First-principles data

Calculations on one He atom in Si44O66 model of amorphous SiOₓ with x = 1.5 (at one cell's bottleneck, in a ring of 7 Si and 5 O atoms, centred 2.28 Å from the nearest atom of the undisturbed glass, closest contact He to O 2.38 Å) with r²SCAN+rVV10 (remark: not checked against measurements; the glass is a bond-switching model) yield an ETS − E_gas for permeation (TS: highest point of the easiest path through the glass, gas: free-gas reference state) of 0.17 eV, a bottleneck energy of the easiest diffusion path through the glass, relative to the most stable site of 0.22 eV and a change in the permeation barrier due to zero-point motion of 0.04 eV.